Compound	Symmetry	Theory	Density of states within about 0.2 eV of the Fermi level [states/eV per atom]	Mean Fermi velocity [10⁵ m/s]
SnCuPdAu	I-4m2	LDA	0.407	8.268